[r²SCAN+rVV10] fivefold site on the (100) surface of ScF3, top Sc atom (originally bonded to 5 F) carrying 2 tfac (the surface has 2 F fewer; tfac = trifluoroacetylacetonate), lateral cell area of 1.62 nm² (remark: a state may be metastable; includes a rearrangement of the surface): Bader charge q of the scandium atom = 2.26 e, total Bader charge of the ligands = -1.40 e, Sc atom outward displacement = 0.12 Å, shortest bond length between the Sc atom and the surface = 2.00 Å, number of remaining Sc–surface bonds = 4